Calculated properties

| compound | symmetry | system | functional | result |
|---|---|---|---|---|
| V<sub>2</sub>CrAlO<sub>6</sub> | R3 | - | HSE | calculated energy gap 2.99 eV |
| Ti<sub>3</sub>MgLi<sub>2</sub>O<sub>8</sub> | P2<sub>1</sub>3 | - | r²SCAN | modulus of rigidity 65 GPa; Young's modulus of elasticity 166 GPa |
| CuAl2PN4 | I-42m | (102) surface | r²SCAN+rVV10 | surface energy per unit area 2.67 J/m² |
| KBeAlTe3 | C2/c | (001) surface | r²SCAN+rVV10 | ionization energy 4.90 eV |
| TiHf<sub>4</sub>C<sub>4</sub>N | C2/m | - | r²SCAN | magnetic moment per atom 0.00 μB per atom |
| FeMoTi<sub>2</sub> | Fm-3m | (311) face | r²SCAN | surface energy per unit area 2.34 J/m² |
| CuVO4 | C2/c | - | r²SCAN+U | modulus of rigidity 35 GPa; Young's modulus of elasticity 82 GPa |
| Al<sub>2</sub>SiO<sub>5</sub> | Pnnm | ion: Cu, by: interstitial, directions: 1 | r²SCAN (on a learned potential's structures, which DFT didn't relax again where its forces were small, with any size correction from that potential's own relaxations) | migration energy E<sub>m</sub> of Cu_i along the easiest route 3.49 eV |